Simulation summary

[PBEsol] Na₃K₃Sb₂ (space group Cm): electron effective mass = 0.10 m0
[r2SCAN] Ca₂MgSbBi (space group Cmc2₁): electron effective mass = 0.31 m0
[r²SCAN+D3(BJ)] PoSbBr (space group P3m1): electron effective mass = 0.11 m0
[PBEsol] Sn₂RbKSO₂ (space group C2/m): electron effective mass = 0.10 m0
[PBEsol+D3] Sn₂S₃Se (space group Cm), atomically thin sheet, 1L nanosheet: electron effective mass = 0.35 m0
[PBEsol] ScCsS₂ (space group R3m): electron effective mass = 0.58 m0
[LDA] Pb₄GeTe₅ (space group I4): electron effective mass = 0.28 m0
[rMGGAC] SiS2 (space group P21/c): electron effective mass = 0.57 m0